r2SCAN+rVV10 run on Ce substituting for Hf at a (011)-oriented head-to-tail 90° domain wall in ferroelectric orthorhombic HfO2 (Pca21), (a,c,b) twin with b↔c, q = 0 defect at (0, 0, 0) in nonpolar parent cell coordinates, DW area 74 Å² per defect (remark: not checked against measurements) finished: absolute difference in defect energy between the two domains = 0.001 eV
transition-state theory on r2SCAN+rVV10 run on bare Ru(0001) surface, HfCl4 adsorbed on a full inhibitor layer of HCOOH (bound by HCOOH → CHO2* + ½ H2; 7.6 per nm²), slab cell with a surface area of 1.57 nm² (remark: not checked against measurements; with estimated vibrations) finished: activation energy of non-dissociative desorption at 250 °C (Arrhenius) = 1.09 eV, log10 A (s⁻¹), molecular desorption, 250 °C = 17.6, log10 of the rate coefficient for molecular desorption in s⁻¹ at 150 °C = 4.5, log10 of the rate coefficient for molecular desorption in s⁻¹ at 250 °C = 7.1, log10 of the rate coefficient for molecular desorption in s⁻¹ at 350 °C = 8.7
r2SCAN+rVV10 run on benzene adsorbed on fluorinated α-Al2O3(0001), with 15.3 bridging F per nm², molecular adsorption, coverage 0.73 nm⁻² finished: Bader charge on the adsorbate (net, positive for electron loss) = 0.04 e, vacuum level shift upon adsorption = 0.00 eV
HISS run on a-InGaZnO (In:Ga:Zn = 2:3:1) with one O atom replaced by F, at an O site with original bond lengths of 1.84 and 1.85 Å (Ga–O) and 2.16 Å (In–O) (remark: a learned potential made the glass; not checked against measurements; one site in one model; the ion has left its site, so it's more like an interstitial near a neutral vacancy) finished: (+/-) thermodynamic transition level below the conduction band edge = -0.31 eV
ωB97M-V//ωB97X-D3(BJ) run on gas-phase dissociative electron attachment e⁻ + CF2=CFCH=CH2 → CF2CFCHCH⁻ + H, parent molecule: 1,1,2-trifluoro-1,3-butadiene (remark: not checked against measurements) finished: 0 K thermochemical limit for the reaction = 3.34 eV
r2SCAN+rVV10 run on coherently strained Al on Ir(100), film thickness of 2 monolayers finished: surface work function = 4.62 eV, nearest-neighbor distance from the first layer to substrate Ir = 2.59 angstrom, Bader atomic charge averaged over the first layer = 1.48 e, top-layer spin magnetic moment per atom (Hirshfeld, absolute value) = 0.00 μB
RPBE//rev-vdW-DF2 run on PH2* -> PH* + H* on δ-Ni2Si(100) with Ni termination, in the b < a < c setting finished: activation energy from the adsorbed reactant = 0.53 eV
DFT (PBEsol) run on otherwise H-covered Si(001)-2×1, band of the Si-Cl stretch of Cl bonded to Si (mixed with the motion of the slab's own bonds; one mode per cell) at the reacting site before the step Cl* + H* → HCl(g) (with both atoms from the first of two neighbouring top atoms that aren't dimerised (SiH-Cl and GeH-H); each site atom also has an outer H), 2.4 nm² cell finished: average length of the stretching bonds = 2.079 angstrom
r2SCAN on r2SCAN+rVV10 geometries run on β-Si3N4(0001) with 6.0 F and 6.0 NH per nm², surface Si atom (bonded to 3 N, and to C of the adsorbate; 1.2 Å below the adsorbate-free surface's top heavy atom) beside reacted AlMe3 (split into C2H6AlF (with F from the slab, with no bond to the surface) and CH3 (on Si)), at a coverage of 0.67/nm² (remark: other products may be lower) finished: initial-state Bader charge of Si (no core hole) = 3.02 e, Si Bader charge (core-hole state, incl. hole charge) = 2.76 e
PBE0-D3(BJ)//ωB97X-D3(BJ) run on reactant complex of the gas-phase reaction MoO2Br2 + cyclo[NHSiH2NHSiH2] → MoO2(cyclo[NSiH2NHSiH2])Br + HBr, singlet; second reactant: a molecular model of a silazane ring of two Si; surface modeled: silicon nitride (remark: not checked against measurements; a structure keeps a stray imaginary mode) finished: H(298 K) − ΣH(free reactants, 298 K) = -55.6 kJ mol⁻¹
a collision-limit estimate on ωB97M(2)//PBE0-D3(BJ) with Lindemann falloff run on gas-phase reaction SiHCl3 → SiCl3 + H (remark: not checked against measurements) finished: log k upper limit (base 10, k in s⁻¹) at 300 °C and 100 Pa N2 = -19.6
rev-vdW-DF2 run on AlH2Cl on W(110) (remark: this method missed its lab check on binding energies; some starts fell apart, so it may be short-lived) finished: Gibbs free energy change on adsorption (harmonic) at 200 °C and 10 Pa = -2.12 eV, Gibbs free energy change on adsorption (harmonic) at 300 °C and 10 Pa = -1.87 eV, Gibbs free energy change on adsorption (harmonic) at 400 °C and 10 Pa = -1.62 eV
r2SCAN+rVV10 run on AlN(0001), with NH2 on three in four of the top Al atoms and NH3 on the rest, etch step *Al + *NH2 + HCl(g) → *Al-Cl + NH3(g) (HCl turning NH2 into NH3), 1.00 nm² cell (remark: one edge is a state of the slab's back; the polar slab has an unscreened field) finished: calculated Eg of the thin slab before reaction, surface states included = 2.84 eV
ωB97X-D3(BJ) run on gaseous IrClBr⁻, triplet, anion of: bromochloroiridium finished: vibrational wavenumber in the harmonic approximation (mode 1 out of 4, lowest first) = 78 1/cm, vibrational wavenumber in the harmonic approximation (mode 2 out of 4, lowest first) = 78 1/cm, vibrational wavenumber in the harmonic approximation (mode 3 out of 4, lowest first) = 231 1/cm, vibrational wavenumber in the harmonic approximation (mode 4 out of 4, lowest first) = 335 1/cm
HSE06 hybrid DFT run on m-hafnium dioxide, titanium at an interstitial site (Ti_i), charge +3, spin 1/2, about C1 symmetry, nucleus: Hf with 7 O at 2.02 to 2.28 Å, 3.44 Å from the atom with the most spin (remark: hardly checked against measurements for such a metal; the isotropic part lacks core polarization) finished: principal component of A(¹⁷⁷Hf) with the smallest absolute value = 5.68 MHz, intermediate-magnitude principal value of the ¹⁷⁷Hf hyperfine tensor = 5.80 MHz, ¹⁷⁷Hf HFC principal value Aii (greatest in magnitude) = 6.71 MHz
LAK run on Y2Al (space group No. 62), r²SCAN geometry, b < a < c setting finished: average Fermi velocity = 2.89 ×10⁵ m/s
r2SCAN+rVV10 run on Al(111) with 5.4 Cl per nm² on its terrace, etch step *AlCl2 + *Cl → AlCl3(g) (the Al is an adatom, and takes Cl from the terrace), 1.10 nm² cell finished: net Bader charge on the reacting Cl atom at the saddle point = -0.82 e
LAK on r2SCAN geometries run on a-InGaZnO4, In atom (bonded to 5 O at 2.05 to 2.25 Å), melt-quench model no. 5, without defects (remark: such values missed their lab check, which had only other elements; a learned potential made the glass) finished: quadrupole coupling constant C_Q of ¹¹⁵In = -176 MHz
rev-vdW-DF2 run on Mo(NO) on Mo(110) (remark: this method missed its lab check; a ligand is bound by another atom than usual; some starts fell apart, so it may be short-lived) finished: formation energy (reference phases: Mo(s), NH3(g), H2O(g), H2(g)) = 1.50 eV
CCSD(T)//ωB97X-D3(BJ) run on ionizing electron–Ru(OH)4 collision in the gas phase that yields the Ru(OH)3 cation, a neutral OH fragment and 2 free electrons (remark: not checked against measurements) finished: 0 K thermochemical limit for the reaction = 11.43 eV
LDA on r2SCAN geometries run on Be (space group P63/mmc), I3 (T2) stacking fault on (0001) (remark: not checked against measurements) finished: planar fault energy = 458 mJ/m²
transition-state theory on rev-vdW-DF2//r2SCAN+rVV10 run on bare Cu(111) surface, reaction Hf(OiPr)4 → Hf(OiPr)3* + OiPr* (Hf(OiPr)4 = tetraisopropoxohafnium) at a full inhibitor layer of aniline (bound by aniline → C6H6N* + ½ H2; 5.4 per nm²), less one molecule per cell,, 1.48 nm² surface unit cell, gas-phase pressure of 10 Pa (remark: not checked against measurements; from a constrained structure, not a true saddle; the final products' energy is unknown; with estimated vibrations) finished: log10(r_net / s⁻¹) per site at 150 °C, competing reactions neglected = -37.4, log10(r_net / s⁻¹) per site at 250 °C, competing reactions neglected = -31.1, log10(r_net / s⁻¹) per site at 350 °C, competing reactions neglected = -26.7
r2SCAN with HSE06 band edges run on α-Ga2O3 (space group R-3c), Fe on Ga's site (remark: a further charge may be stable; this method missed its lab check) finished: maximum stable charge state = 2 e, lowest thermodynamically stable charge state = -1 e
scalar-relativistic r2SCAN run on Co + Au system (two neutral atoms in free space), screened-to-unscreened ratio of the internuclear potential, for the lowest state found (remark: not checked against measurements; r2SCAN's free Co atom has a configuration that isn't the lowest in CCSD(T)) finished: screening function Φ(R = 1.6 Å) = 0.000452, screening function Φ(R = 1.8 Å) = 9.08e-05, screening function Φ(R = 2 Å) = -8.83e-05, screening function Φ(R = 2.2 Å) = -0.000167
optB88-vdW//rev-vdW-DF2 run on the reaction Rh(Me-amd)(CO)2* + O* → Rh(CH3NC(CH3)NCH2)(CO)2* + OH* on Rh(111), Me-amd: N,N'-dimethylacetamidinate (remark: this method puts whole depositions too far uphill; a bond is so stretched that an adsorbate may be little more than its pieces; a ligand is bound by another atom than usual) finished: ΔEr (each adsorbed species calculated separately) = 0.09 eV
LAK on r2SCAN geometries run on amorphous In-Zn mixed oxide with a molar In-to-Zn ratio of 5:1, O atom (bonded to 3 In and 1 Zn; 2.29 Å from the defect) at interstitial H (charge -1; as H on metal; nearest metals In at 1.9 Å, In at 2.0 Å, In at 2.2 Å, In at 3.2 Å and Zn at 3.3 Å) (remark: such values missed their lab check; a learned potential made the glass; usually not the lowest form at this charge) finished: ¹⁷O quadrupole coupling constant (C_Q) = 1.52 MHz
HSE06 hybrid DFT run on alpha-quartz SiO2 (space group P3221), C on O's site next to interstitial F, in its lowest form at each charge (remark: not checked against measurements) finished: relaxation volume ΔV_rel of the 0 charge state = 18.1 Å^3
LC-ωPBE-D3(BJ)/SMD//B3LYP-D4 run on the aqueous reaction Si(CH3)(OSiH3)3 + H3PO4 → Si(CH3)(OSiH3)2(OP(O)(OH)2) + SiH3(OH), undissociated molecules at 1 mol/L in pure water, no explicit solvent (remark: checked against only a few measurements) finished: ΔG of reaction (25 °C) = 6.7 kJ mol⁻¹
DD-RSH-CAM run on ordered Ge0.25Si0.75 (space group No. 115), cobalt-for-silicon substitution (Co_Si), ordered alloy, 4-fold Si-coordinated 1c site, mean host bond length 2.36 Å (remark: a charge may not be stable; this method missed its lab check) finished: maximum stable charge state = 1 e, lowest thermodynamically stable charge state = -2 e
r2SCAN+rVV10 run on Cr single atom on pristine InSe monolayer, free-standing (remark: not checked against measurements; the top is a crossing of two electronic states) finished: activation energy for penetration of the sheet from the site where it lands = 0.70 eV, penetration barrier through the sheet from the most stable site = 0.87 eV
optB88-vdW//r2SCAN+rVV10 run on native oxide of tungsten, modeled as amorphous WO3 with 4.1 OH per nm², reaction O-H* + Ru(C6H6)(chd) → O-Ru(chd)(C6H6·H)* (Ru(C6H6)(chd) = (benzene)(1,3-cyclohexadiene)ruthenium), slab cell with a surface area of 1.46 nm² (remark: not checked against measurements; one patch of a glass that a learned potential made) finished: energy change of reaction from isolated reactants to adsorbed products = -1.09 eV
r2SCAN+rVV10 run on Zr-doped Sr3Ti2O7 (Ruddlesden-Popper phase, 2 Ti replaced per 2 formula units), most stable configuration found, cell and ions fully relaxed, P21/m symmetry (remark: not checked against measurements; its symmetry isn't settled) finished: average bond length dav of Sr = 2.697 angstrom, shortest bond distance involving strontium = 2.409 angstrom, ECoN(Sr) = 8.7, greatest distance of any Sr atom from its ideal site = 0.08 angstrom, average bond length dav of Zr = 2.077 angstrom, shortest bond distance involving zirconium = 2.070 angstrom